Compound & Space group & Case & Method & Remark & Result \\
\hline
Nb$_{3}$Ag & Pm$\bar{3}$n & - & r2SCAN meta-GGA & - & volume 17.8 Å³/atom \\
Cu$_{3}$Al$_{2}$ & Cmcm & (001)-oriented surface & r2SCAN meta-GGA & - & surface energy γ 1.21 J m⁻² \\
CaGa$_{4}$O$_{7}$ & C2/c & - & r2SCAN meta-GGA & - & shear modulus of elasticity 37 GPa; elastic modulus 99 GPa \\
LiMgFe4As4 & P4mm & - & r2SCAN meta-GGA & - & density ρ 5.15 g/cm3; ΔE vs. competing phases 121 meV/atom; atomisation energy per atom 3.55 eV atom⁻¹; N(E$_{F}$) 0.36 per eV per atom \\
Ba4GeO & Cmcm & (100) surface & r2SCAN meta-GGA & - & surface energy γ 0.25 J m⁻² \\
MnCo$_{2}$Ni$_{2}$Al$_{5}$ & R$\bar{3}$m & - & r2SCAN meta-GGA & - & bulk modulus K 158 GPa \\
NdHfGeTaO8 & C2 & - & r2SCAN meta-GGA & - & optical permittivity ε$_{opt}$ 4.46; frequency of the lowest Γ-point optical mode 100 cm^-1; highest Γ-point phonon frequency including LO–TO splitting 814 cm^-1 \\
LiNdTi$_{2}$O$_{6}$ & Pmc2$_{1}$ & - & r2SCAN meta-GGA & 4f levels left out & computed band gap 3.52 eV \\
YTaO$_{4}$ & I4$_{1}$/amd & - & r2SCAN meta-GGA & - & bulk modulus K 138 GPa \\
Ra3Ge4Se & I4/mcm & - & r2SCAN meta-GGA & - & magnetic moment 0.00 μ_B/atom \\
Pd$_{2}$PtB & Pnma & - & r2SCAN meta-GGA & - & magnetic moment 0.00 μ_B/atom \\
Pt3Cu4Be16Ge & I-42m & - & r2SCAN meta-GGA & - & volume 9.4 Å³/atom \\
SmYV$_{2}$O$_{6}$ & P2$_{1}$/m & - & r2SCAN meta-GGA & - & volume 11.4 Å³/atom \\
CaLaAlHfO$_{6}$ & Pc & (010)-oriented surface & r2SCAN meta-GGA & - & ionisation energy 6.11 eV \\
MgSO$_{4}$ & I4$_{1}$/amd & (101)-oriented surface & r2SCAN meta-GGA & - & surface energy γ 0.49 J m⁻² \\
CsCuAl3Si & P4/nmm & - & r²SCAN+rVV10 & - & area-weighted mean surface energy from the Wulff construction 0.28 J m⁻²; area fraction of the dominant facet family in the Wulff shape 79 %; elongation of the Wulff polyhedron 1 \\
Nb4ZnC3 & P63/mmc & interstitial He & r2SCAN meta-GGA & - & binding energy of an extra helium atom to the host lattice -1.14 eV; volume occupied by a single inserted He atom 7.0 Å^3; total magnetic moment of the cell with one extra He atom relative to the pristine cell 0.00 μB \\
CaGaSnN3 & Cc & - & derived from HSE06, and from the study of doping limits (r²SCAN, against HSE06's band edges) & - & separation of the n-type and p-type Fermi-level pinning energies 0.78 eV \\
PdRuSbTe$_{3}$ & Pca2$_{1}$ & (100)-oriented surface & r²SCAN+rVV10 & - & surface energy γ 0.83 J m⁻² \\
YScSb$_{2}$ & R$\bar{3}$m & (10$\bar{1}$4)-oriented surface & r²SCAN+rVV10 & - & work function 4.22 eV \\
Li$_{2}$PaI$_{6}$ & Pnma & - & HSE06 hybrid DFT & - & computed minimum vertical gap between the valence and conduction bands 3.23 eV; computed fundamental gap including spin–orbit effects 3.00 eV \\
Pt14ZnGe & R3m & - & r2SCAN meta-GGA & - & shear modulus of elasticity 51 GPa; elastic modulus 143 GPa \\
CaY6ThC10 & P2/m & - & r2SCAN meta-GGA & - & bulk modulus K 99 GPa \\
Ti$_{9}$O$_{2}$N$_{8}$ & P$\bar{1}$ & - & r2SCAN meta-GGA & - & density ρ 5.11 g/cm3; ΔE vs. competing phases 47 meV/atom; atomisation energy per atom 6.65 eV atom⁻¹; N(E$_{F}$) 0.38 per eV per atom \\